Computed values

DFT-LDA gives 2H-VS$_2$ a DOS near E$_F$ (about ±0.2 eV) of 0.968 states/eV per atom, a highest spin magnetic moment among all atomic sites of 0.000 Bohr magnetons and a spin polarisation in the vicinity of the Fermi level of -10.55 %.

HSE06 hybrid DFT gives GaZr$_2$N [#166] (keeping the Ti$_2$GaN lattice) a DOS near E$_F$ (about ±0.2 eV) of 0.233 states/eV per atom and a ⟨v$_F$⟩ of 6.084 10⁵ m/s.

r2SCAN+SOC predicts that Sn$_3$InAu$_4$ [#25] (keeping the Au$_4$AgSn$_3$ lattice) has a DOS near E$_F$ (about ±0.2 eV) of 0.297 states/eV per atom.

r2SCAN meta-GGA gives MgSrBa [#216] (keeping the BaSrIn lattice) a DOS near E$_F$ (about ±0.2 eV) of 1.545 states/eV per atom, a ⟨v$_F$⟩ of 2.716 10⁵ m/s, an intraband plasma frequency ω$_p$ (isotropic average) of 2.610 eV and a ρ × λ (directional average) of 21.19 10⁻¹⁶ Ω m².

SCAN gives Cu$_2$SrGe [#166] a DOS near E$_F$ (about ±0.2 eV) of 0.305 states/eV per atom and a ⟨v$_F$⟩ of 7.390 10⁵ m/s.

r2SCAN meta-GGA predicts that Cu$_3$Ir$_4$ [#146] (at 5 GPa) has a DOS near E$_F$ (about ±0.2 eV) of 0.903 states/eV per atom.

r2SCAN+SOC predicts that gamma′-AlPt$_3$ ((110) biaxial strain, ε = -1.6%) has a DOS near E$_F$ (about ±0.2 eV) of 0.593 states/eV per atom, a ⟨v$_F$⟩ of 3.739 10⁵ m/s, an E(ε) − E(0) of 9.942 meV per atom and a mean in-plane normal stress in the tension-positive convention of -6.798 GPa.

LAK predicts that NiCu$_3$ [#194] (keeping the Cu$_3$Al lattice) has a DOS near E$_F$ (about ±0.2 eV) of 0.474 states/eV per atom.

HSE06 hybrid DFT gives AgIr$_2$Sc$_3$ [#65] (keeping the Sc$_3$Ir$_2$Cu lattice) a DOS near E$_F$ (about ±0.2 eV) of 0.403 states/eV per atom.

DFT-LDA gives Pt$_3$Se$_4$Te$_2$ [#156] (+0.8% strain applied along the [11$\bar{2}$0] axis) a DOS near E$_F$ (about ±0.2 eV) of 0.340 states/eV per atom.

SCAN predicts that InZr$_2$N [#166] (keeping the Ti$_2$InN lattice) has a DOS near E$_F$ (about ±0.2 eV) of 0.299 states/eV per atom and a ⟨v$_F$⟩ of 5.133 10⁵ m/s.

SG4 gives SnScMg$_2$ [#123] ((001) biaxial strain, ε = +1.2%) a DOS near E$_F$ (about ±0.2 eV) of 0.383 states/eV per atom, a ⟨v$_F$⟩ of 6.335 10⁵ m/s, an E(ε) − E(0) of 2.665 meV per atom and a mean in-plane normal stress in the tension-positive convention of 1.648 GPa.

PBEsol+SOC gives Sc$_4$Dy [#139] a DOS near E$_F$ (about ±0.2 eV) of 2.407 states/eV per atom, a highest spin magnetic moment among all atomic sites of 4.570 Bohr magnetons and a largest absolute orbital contribution to an atom's magnetic moment of 2.979 Bohr magnetons.

DFT (PBEsol) gives Al$_2$CuRu$_3$ [#123] a DOS near E$_F$ (about ±0.2 eV) of 1.121 states/eV per atom, a VRH shear modulus G of 107.3 GPa, an E$_{Hill}$ of 278.0 GPa, a C11 of 312.7 GPa, a C12 of 181.1 GPa and a C13 of 187.0 GPa.

TPSS gives AgPdY$_2$ [#225] a DOS near E$_F$ (about ±0.2 eV) of 0.735 states/eV per atom and a ⟨v$_F$⟩ of 5.098 10⁵ m/s.

DFT-LDA predicts that 2H-TaS$_2$ has a DOS near E$_F$ (about ±0.2 eV) of 0.773 states/eV per atom.

revTPSS gives IrSi2 [Fm-3m] a DOS near E$_F$ (about ±0.2 eV) of 0.326 states/eV per atom and a ⟨v$_F$⟩ of 8.113 10⁵ m/s.

DFT-LDA gives Ga$_3$Pd$_2$Ca [#191] a DOS near E$_F$ (about ±0.2 eV) of 0.481 states/eV per atom.

WC predicts that Hf2InAlC [P4/mmm] has a DOS near E$_F$ (about ±0.2 eV) of 0.587 states/eV per atom.

BEEF-vdW predicts that Rh$_2$Ti [#65] (+1% biaxial (001) strain at constant perpendicular cell length) has a DOS near E$_F$ (about ±0.2 eV) of 0.746 states/eV per atom, an E(ε) − E(0) of 3.418 meV per atom and a mean in-plane normal stress in the tension-positive convention of 4.264 GPa.

MS-B86bl gives TaTiP [#59] (keeping the TiVP lattice) a DOS near E$_F$ (about ±0.2 eV) of 0.446 states/eV per atom.

HSE06 hybrid DFT gives NbHfCN [#51] a DOS near E$_F$ (about ±0.2 eV) of 0.210 states/eV per atom.

HISS+SOC gives Ir$_3$PtGe$_2$Si$_2$ [#38] a DOS near E$_F$ (about ±0.2 eV) of 0.363 states/eV per atom.

HISS predicts that Ga$_2$NP [#160] has a DOS near E$_F$ (about ±0.2 eV) of 0.019 states/eV per atom.